Calculations on a Zn atom (neighbours O at 1.95, 2.01 and 2.08 Å; H at 1.64 Å; nearest metal Zn at 3.01 Å; 1.64 Å from the defect) at interstitial H (charge -1; as H on metal; nearest metals Zn at 1.6 Å, Zn at 1.8 Å, In at 2.7 Å, Zn at 3.2 Å and Zn at 3.6 Å) in amorphous InGaZnO<sub>4</sub> cooled from the melt at 270 K/ps with LAK ΔSCF on r2SCAN geometries (remark: not checked against measurements; a learned potential made the glass; the structure isn't a minimum in HSE06; usually not the lowest form at this charge; without the cell's charged background, about 0.2 eV higher per unit of positive charge) yield a core-level Zn 2p binding-energy shift (relative to its element's mean in the defect-free film) of -0.07 eV.